* near-interfacial V_O defect with one H atom added, a-ZrO2 on a-Al2O3, 5.2 Å deep in a-Al2O3, measured from interface 1: HISS (remark: one site in one model; a metastable level in HSE06; the glass itself may hold the carrier; the passivant doesn't stay bonded at the defect; includes a wider rearrangement of the stack; the same calculation in HSE06 missed its lab check) (+2/+1) charge transition level above the VBM of amorphous ZrO2 0.98 eV